Simulation summary

CsCu2I3 in Cmcm, No. 63 by r²SCAN+rVV10 → theoretical band gap 2.35 eV
HfPS in C2/m, No. 12 by DFT-HSE06 → theoretical band gap 0.00 eV
CdAs2O6 in P-31m, No. 162 by GW (G0W0@r²SCAN) → theoretical band gap 4.86 eV
SrAl2S4 in Fddd by DFT-HSE06 → theoretical band gap 4.81 eV
Hf3Nb2B6 in Cmmm by DFT-r2SCAN → theoretical band gap 0.00 eV
Ba8As5H in I-4, No. 82 by DFT-r2SCAN → theoretical band gap 1.54 eV
Mn3Ni5 in Cmmm, No. 65 by r²SCAN+rVV10 → theoretical band gap 0.00 eV
SbHPOBr3F6 in Pnma, No. 62 by DFT-HSE06 → theoretical band gap 5.08 eV
BeGeAsP in Cc, No. 9 by DFT-HSE06 → theoretical band gap 1.39 eV
ZrVCl6 in P-31m by DFT-HSE06 → theoretical band gap 2.51 eV
Al2SeS2 in Cc, No. 9 by DFT-HSE06 → theoretical band gap 3.16 eV
rock-salt NaF in Fm-3m, No. 225 by DFT-HSE06 → theoretical band gap 8.64 eV [experimental value: band gap = 11.5 eV (approximate)]
AgGe in I4/mmm by DFT-r2SCAN → theoretical band gap 0.00 eV
Rb2LiSb in Cmcm, No. 63 by DFT-HSE06 → theoretical band gap 1.38 eV
La2OsB10 in Pbam, No. 55 by DFT-HSE06 → theoretical band gap 0.00 eV
MnFeB2 in Amm2 by DFT-r2SCAN → theoretical band gap 0.00 eV
Y2Si2O7 in Fd-3m, No. 227 by DFT-HSE06 → theoretical band gap 6.74 eV
Ca3PI3 in I4132 by DFT-HSE06 → theoretical band gap 2.97 eV
AgAsF6 in Fm-3m, No. 225 by DFT-r2SCAN → theoretical band gap 2.60 eV
SrCaYRuO6 in Pc, No. 7 by DFT-HSE06 → theoretical band gap 2.81 eV
NiCo2S4 in C2/m, No. 12 by DFT-r2SCAN → theoretical band gap 0.00 eV [experimental value: NiCo2S4 (spinel, Fd-3m): band gap = 0 eV (metallic, no gap)]
BaCaP4O12 in P21/c by DFT-HSE06 → theoretical band gap 7.67 eV
Ba3Nb4O12 in Im-3m, No. 229 by DFT-HSE06 → theoretical band gap 0.00 eV
γ-Na2Ti3Cl8 by r²SCAN+rVV10 → theoretical band gap 0.47 eV